| Crystal | Space group | Case | Theory | Remark | Result |
|---|---|---|---|---|---|
| Cs$_{2}$FNbO$_{3}$ | I4mm | at the lattice parameters of Rb$_{2}$NbO$_{3}$F | LAK | - | hole effective mass m$_{h}$* harmonically averaged over directions 1.669 m_e |
| krypton (Kr) | Fm$\bar{3}$m | at a pressure of 3 GPa | r2SCAN+D3(BJ) | doubtful | hole effective mass m$_{h}$* harmonically averaged over directions 1.225 m_e |
| CdF$_{6}$Pb | R$\bar{3}$ | - | r2SCAN+D3(BJ) | doubtful | hole effective mass m$_{h}$* harmonically averaged over directions 6.484 m_e |
| chalcopyrite CdSnP2 | I-42d | +1.8% shear strain between [110] and [001] | DFT (PBEsol) | - | hole effective mass m$_{h}$* harmonically averaged over directions 0.087 m_e; E$_{strain}$ 1.046 meV/atom; shear component of the stress tensor 0.747 GPa |
| Cs5CuAs2 | R-3m | - | DFT (PBEsol) | - | hole effective mass m$_{h}$* harmonically averaged over directions 0.705 m_e |
| Cu$_{2}$MgS$_{4}$Si | I$\bar{4}$2m | - | DFT-LDA | - | hole effective mass m$_{h}$* harmonically averaged over directions 0.591 m_e; Hill-averaged shear modulus G$_{H}$ 29.74 GPa; Young's modulus (Voigt–Reuss–Hill average) 80.50 GPa; elastic tensor component C$_{11}$ 121.7 GPa; elastic tensor component C$_{12}$ 84.90 GPa |
| C$_{26}$H$_{26}$S$_{2}$ | P$\bar{1}$ | at a pressure of 1 GPa | rVV10 | doubtful: two programs disagree under rVV10 | hole effective mass m$_{h}$* harmonically averaged over directions 1.597 m_e |
| C$_{5}$H$_{8}$Te$_{3}$ | C2/c | - | r2SCAN+D3(BJ) | - | hole effective mass m$_{h}$* harmonically averaged over directions 1.247 m_e |
| Ba$_{2}$LaO$_{6}$Ta | R$\bar{3}$ | uniaxially strained by +0.75% along [1$\bar{1}$00] | DFT (r2SCAN) | doubtful | hole effective mass m$_{h}$* harmonically averaged over directions 1.661 m_e |
| CdMgO$_{2}$ | I$\bar{4}$2d | - | DFT (r2SCAN) | - | hole effective mass m$_{h}$* harmonically averaged over directions 1.028 m_e |
| C$_{2}$H$_{4}$N$_{4}$ | P2$_{1}$/c | - | N12 | - | hole effective mass m$_{h}$* harmonically averaged over directions 5.294 m_e |
| K$_{2}$NbO$_{6}$Ta | Imm2 | - | hybrid DFT (HSE06) | doubtful | hole effective mass m$_{h}$* harmonically averaged over directions 1.421 m_e |
| AlInS$_{2}$ | I$\bar{4}$2d | - | TASK | - | hole effective mass m$_{h}$* harmonically averaged over directions 0.661 m_e |
| coesite (silicon dioxide) | - | +2% (100) biaxial strain | MVS | - | hole effective mass m$_{h}$* harmonically averaged over directions 3.137 m_e; optical transition energy (median) 14.86 eV |
| SSe$_{5}$SiSn$_{2}$ | P3m1 | - | r2SCAN+rVV10 | - | hole effective mass m$_{h}$* harmonically averaged over directions 0.560 m_e |
| C$_{2}$H$_{6}$Zn | P2$_{1}$/c | - | r2SCAN+D4 | doubtful | hole effective mass m$_{h}$* harmonically averaged over directions 2.538 m_e |